First-principles data

AlTaCSi [R3m, No. 160], neutral vacant Si site (Va_Si), pure-element reservoirs, 28-atom supercell
functional: MACE-MPA-0 (machine-learned potential)
formation energy: 0.72 eV

HfZrTi2Se8 [Pm], neutral Se vacancy (site 4 of 8), 24-atom cell, from the pure elements
functional: PBEsol
remark: doubtful: it includes the strain energy of another functional's geometry
formation energy: 2.52 eV

gamma-silicon nitride, neutral vacant Si site (Va_Si) (4-fold site), supercell size: 28 atoms, chemical potential limit: Si-rich
functional: PBE
remark: doubtful: the cell, or its vacuum, may be too small for this result
formation energy: 9.14 eV

pyrite copper disulfide, neutral S self-interstitial (S_i), supercell size: 24 atoms, chemical potential limit: S-rich
functional: PBEsol
formation energy: 2.67 eV

Sn3Ge3N8 [Pm], neutral Sn-on-Ge antisite (site 3 of 3), 28-atom cell, from the pure elements
functional: SCAN
remark: doubtful: it includes the strain energy of another functional's geometry
formation energy: 0.76 eV

PdCu7 [Pmmm], neutral Cu-on-Pd antisite, 32-atom cell, Pd-rich
functional: r2SCAN
remark: doubtful: it includes the strain energy of another functional's geometry
formation energy: 0.01 eV

MoWS4 [P-6m2], neutral Mo-on-S antisite (next to 3 Mo), under -1% of biaxial strain in the (0001) plane, 24-atom cell, from the pure elements
functional: LDA
remark: doubtful: it includes the strain energy of another functional's geometry
formation energy: 5.71 eV

ordered Si0.5Ge0.125Sn0.375 [P2, No. 3], neutral vacant Si site (Va_Si) (site 2 of 3), pure-element reservoirs, 32-atom supercell
functional: MACE-MPA-0 (machine-learned potential)
formation energy: 0.96 eV

W2Mo2Se3Te5 [P3m1, No. 156], neutral vacant Te site (Va_Te) (site 5 of 5), pure-element reservoirs, 36-atom supercell
functional: r2SCAN
remark: doubtful: it includes the strain energy of another functional's geometry
formation energy: 2.21 eV

Fe6PtNi [Fm-3m, No. 225], neutral Fe on the Ni site (Fe_Ni), pure-element reservoirs, 32-atom supercell
functional: PBE
formation energy: 0.42 eV

Hf4ZrC5 [C2/m], neutral Hf vacancy (site 2 of 2), 30-atom cell, from the pure elements
functional: PBEsol
formation energy: 9.66 eV

C15 CaIr2 [Fd-3m], neutral Ir-on-Ca antisite, 24-atom cell, Ca-rich
functional: PET-OMAD-S (machine-learned potential)
formation energy: 3.88 eV

Sn3STe2 [P-3m1, No. 164], neutral vacant Te site (Va_Te), pure-element reservoirs, 24-atom supercell
functional: LAK
remark: doubtful: it includes the strain energy of another functional's geometry
formation energy: 0.71 eV

Ti2HfCN2 [P-3m1, No. 164], neutral N self-interstitial (N_i), pure-element reservoirs, 24-atom supercell
functional: TPSS
remark: doubtful: it includes the strain energy of another functional's geometry
formation energy: 3.33 eV

TaNb2N3 [Amm2], neutral N vacancy (next to 2 Nb and 4 Ta), 30-atom cell, from the pure elements
functional: PBEsol
formation energy: 4.92 eV

TiTaAl2 [Amm2, No. 38], neutral vacant Al site (Va_Al) (next to 4 Al, 6 Ta and 2 Ti), pure-element reservoirs, 24-atom supercell
functional: PBEsol
formation energy: 3.03 eV

Sn3GeSi2N8 [Pm, No. 6], neutral Sn on the Si site (Sn_Si) (site 2 of 2), pure-element reservoirs, 28-atom supercell
functional: PBE
remark: doubtful: it includes the strain energy of another functional's geometry
formation energy: 3.74 eV

NaScNCl [R3m, No. 160], neutral vacant N site (Va_N), pure-element reservoirs, 52-atom supercell
functional: PBEsol
formation energy: 4.22 eV

zinc-blende SiGe [F-43m], neutral H interstitial, 54-atom cell, Ge-rich
functional: PBE
formation energy: 1.49 eV

VNbO4 [P-421m, No. 113], neutral vacant vanadium site (Va_V), pure-element reservoirs, 24-atom supercell
functional: PBEsol
formation energy: 3.52 eV

W3Re [Pm-3n, No. 223], neutral vacant Re site (Va_Re), supercell size: 32 atoms, chemical potential limit: Re-rich
functional: PBEsol
formation energy: 3.97 eV

ordered Ge0.125Sn0.875 [P-43m, No. 215], neutral vacant Sn site (Va_Sn) (next to 4 Sn), supercell size: 32 atoms, chemical potential limit: Sn-rich
functional: PBE
remark: doubtful
formation energy: 1.71 eV

Hf3ZrO8 [P-42m], neutral Hf vacancy (site 2 of 2), 24-atom cell, from the pure elements
functional: PBE
remark: doubtful: it includes the strain energy of another functional's geometry
formation energy: 16.34 eV

SnGeSiN4 [Pm], neutral Sn-on-Ge antisite (site 1 of 2), 28-atom cell, from the pure elements
functional: vdW-DF-cx
remark: doubtful: it includes the strain energy of another functional's geometry
formation energy: 1.56 eV